r²SCAN on r²SCAN+rVV10 geometries run on Ru(0001)-p(2×2)-O (θ = 1/4, hcp sites), surface Ru atom (bonded to 9 Ru, and to C of the adsorbate; 1.2 Å below the adsorbate-free surface's top heavy atom) beside intact adsorbed HfCp2Me2, adsorption density 0.99 nm⁻² (remark: at best metastable, as a reacted form is lower) finished: Bader effective charge of ruthenium in the ground state = 0.12 e, Ru Bader charge (core-hole state, incl. hole charge) = -0.21 e